crystal & case & functional & remark & result \\
\hline
amorphous In-Ga-Zn oxide (In:Ga:Zn = 1:1:4) & Zn atom (bonded to 4 O; 3.86 Å from the defect) at an O vacancy holding two H (charge 0; as two H on metals; the missing O was bonded to 1 In and 3 Zn; nearest metals Zn at 1.9 Å, Zn at 2.1 Å, Zn at 2.3 Å, In at 2.6 Å and Zn at 3.1 Å) & HSE06 on r²SCAN geometries & such values missed their lab check; a learned potential made the glass & ⁶⁷Zn NMR quadrupolar coupling parameter C_Q -24.9 MHz \\
Si0.5Ge0.5(100)-(2×1) at 1 ML H coverage (one H on each dimer atom) & band of the antisymmetric C-H stretch of CH3 bonded to N (the higher in wavenumber of 2 such; 3 modes per cell) at the reacting site after the step Si-H* + Hf(NMe2)4 → Si-Hf(NMe2)3* + HNMe2, cell area 1.2 nm² & GGA-PBEsol & one random arrangement of the alloy; the product may have lower forms & intensity-weighted band centre (harmonic) 3015 1/cm \\
electron-impact ion-pair formation from gas-phase IF7 giving IF6⁺ and F⁻ & - & PBE0-D3(BJ)//ωB97X-D3(BJ) & not checked against measurements & thermodynamic threshold (T = 0 K) 8.61 eV \\
gas-phase dissociative ionization e⁻ + GeCl3(NHtBu) → GeCl2(NHtBu) + Cl⁺ + 2 e⁻ & - & B2GP-PLYP-D3(BJ)//ωB97X-D3(BJ) & not checked against measurements & thermodynamic threshold (T = 0 K) 16.71 eV \\
ZrO2:Ge (Pca2₁, Ge on 6.25% of cation sites) & (111) film, +2% biaxial strain, Zr30Ge2O64 SQS cell, homogeneous polarization switching via Pbcm with O crossing the cation planes & DFT-LDA & the same calculation in r2SCAN+rVV10 missed its lab check; the polar phase is strongly distorted; real films switch at far lower fields & homogeneous-switching coercive field from the path's steepest slope, forward 21.3 MV/cm; intrinsic switching field from the maximum slope of the energy path, backward 17.0 MV/cm \\
La,Ce-codoped polar orthorhombic (Pca2_1) ZrO2 with La on 6.25% and Ce on 3.12% of the cation sites and compensating vacancies on 1.56% of the O sites & σ = 0, Zr29La2CeO63 SQS (one configuration), monodomain, direction 1 = longest axis, direction 3 = +P defined from the fluorite structure & GGA-PBEsol & not checked against measurements & elastic stiffness C44 74 GPa; elastic stiffness C55 67 GPa; elastic stiffness C66 98 GPa \\
bcc Mo(110) / I4/mmm Pt2Si(112) junction & lower crystal first, 6:2 ratio of surface cells, max. strain 2.9%, 16° between close-packed directions of adjacent crystals & PBEsol + spin-orbit coupling + Landauer transport & the same calculation in r2SCAN missed its lab check on sharp joins of pure metals; an idealized interface & resistance–area product (RA) 2.06 fΩ m²; average probability that an electron coming from the lower Mo is reflected 72.8 %; R̄ for electrons incident from the upper Pt2Si 57.3 %; areal Landauer conductance 0.3153 ×10¹⁵ S/m² \\
gaseous Te(SH)⁻ & singlet, anion of: (sulfanyl)tellurium & ωB97X-D3(BJ) & - & ω_harm (mode 1 of 3, numbered by increasing wavenumber) 344 1/cm; ω_harm (mode 2 of 3, numbered by increasing wavenumber) 728 1/cm; ω_harm (mode 3 of 3, numbered by increasing wavenumber) 2732 1/cm \\